Simulation summary

Crystal  Symmetry  Case  Method  Remark  Work function [eV]
CaNi2P4(100) surface  Fddd, no. 70  slab thickness = 6.4 Å  DFT (PBEsol)  -  4.37
Pt7Ag2(0001) surface  P-31m, no. 162  slab thickness = 13.8 Å  hybrid DFT (HSE06)  -  5.79
TaNiAl2  -  (110)-oriented film, film thickness ~8 Å, plane indexed on the ordered lattice, Ge replacing the outermost Al atoms  DFT (PBEsol)  -  4.24
Ca4ZnAl  P4/mmm  (110) surface, 10.4 Å film  OFR2  -  2.97
Ti3Zn2Ga(100) surface  Cmmm, no. 65  slab thickness = 7.9 Å  DFT (LDA)  -  4.13
FeNi3P2(110) surface  C2/c, no. 15  slab thickness = 13.5 Å  hybrid DFT (HSE06)  -  4.67
MgZnIn  -  (11-20)-oriented film, ~9 Å thick  DFT (PBEsol)  -  4.14
CuSe2  -  (10-10) film, about 10 Å thick, with Te for the outermost Se  DFT (r2SCAN)  -  4.78
IrSnS4  C2/m  sheet, 4 layers  HSE06+D3(BJ)  -  6.76
Fe2PtNi(11-20) surface  R-3m, no. 166  slab thickness = 6.5 Å  DFT (PBEsol)  -  4.62
Nb2NiGe2  C2/m  (100) surface, 17.1 Å film  r²SCAN+rVV10  -  4.32
NbNiAs  -  (100) film, about 9 Å thick  DFT (r2SCAN)  -  4.92
SrMg4(110) surface  I4/m, no. 87  slab thickness = 20.3 Å  DFT (PBEsol)  -  3.72
BaAg4Sb2(100) surface  P4_2/mnm, no. 136  slab thickness = 12.7 Å  HISS  -  4.34
MgFe6Ge4  -  (0001)-oriented film, film thickness ~13 Å, plane indexed on the ordered lattice, Pb replacing the outermost Ge atoms  MS-B86bl  doubtful  3.93
Pd5Cu4(101) surface  I4/mmm, no. 139  slab thickness = 10.1 Å  SOGGA  -  4.89
ordered Ba0.75Ca0.25(11-20) surface  P-6m2, no. 187  slab thickness = 8.4 Å  DFT (PBEsol)  doubtful: a label or description may not fit the structure that was computed  2.44
CaPtZn3  Cmcm  (110) surface, 5.1 Å film  SOGGA  -  3.92
Pt2CuIn4(11-20) surface  R-3m, no. 166  slab thickness = 4.3 Å  hybrid DFT (HSE06)  -  4.15
CuIrS2(11-20) surface  R-3m, no. 166  slab thickness = 3.6 Å  r²SCAN+SOC  doubtful  4.89
Sc3RhNi2Sn3(10-10) surface  P-62m, no. 189  slab thickness = 6.3 Å  hybrid DFT (HSE06)  -  3.75
V3Mo3Si2(10-10) surface  R32, no. 155  slab thickness = 7.8 Å  DFT (PBEsol)  -  4.18
Sc2ZrN3(001) surface  Immm, no. 71  slab thickness = 19.1 Å  DFT (PBEsol)  -  2.27
TeSe(010) surface  P2_12_12_1, no. 19  slab thickness = 13.1 Å  hybrid DFT (HSE06)  doubtful: this k-mesh is coarse for a metal  5.14